formula, case, theory, remark, result
"(2×1)-reconstructed Si(100) with OH/H-capped dimers (one of each per dimer), every OH on the same side of the row", "etch step (*Si)2(*SiH)Si(OH) + HCl(g) → (*Si)(*SiH)SiCl(OH) + *SiH (HCl breaking the Si-Si back bond), 1.18 nm² surface cell", ωB97M-V//r2SCAN+rVV10, not checked against measurements, "adsorption energy before reaction (negative if bound) -0.46 eV; reaction energy (from the separated reactants to the product) -0.56 eV; reaction energy (from the separated reactants to the product, at the best site found) -0.66 eV"
α-cristobalite SiO2(101) slab with 4.9 single Si–OH groups per square nanometer of surface, "reaction O-H* + AlHMe2 → O-AlMe2* + H2 (first ligand exchange), 1.63 nm² supercell", rev-vdW-DF2//r2SCAN+rVV10, not checked against measurements, "adsorption energy before reaction (negative if bound) -1.19 eV; reaction energy (from the separated reactants to the separated products) -2.03 eV; reaction energy (from the separated reactants to the separated products, at the best site found) -2.33 eV; reaction energy (from the separated reactants to the adsorbed products, before desorption) -2.09 eV; desorption energy of the gaseous product 0.05 eV"